DFT results

Compound  Symmetry  Theory  States at the Fermi level per eV per atom of its element (Ag 4d)  States at the Fermi level per eV per atom of its element (Se 4p)  States at the Fermi level per eV per atom of its element (F 2p)
AgSeF6  Fm-3m  r2SCAN  0.31  0.017  0.10